First-principles data

formula	space group	method	volume [A^3/atom]
YAcS3	Pnma	r2SCAN+rVV10	26.2